DFT results

crystal; system; theory; remark; B Bader charge [e]; rough estimate of the partial volume of boron [Å3]; largest displacement magnitude among host atoms (on N) [Å]
one boron atom introduced into the amorphous WN structure; in one cell, at the highest saddle of the easiest endless path, with nearby atoms N 1.48, N 1.50, W 2.14, W 2.31, W 2.60 Å away; DFT-r2SCAN; a learned potential made the glass; 1.43; 5.9; 0.29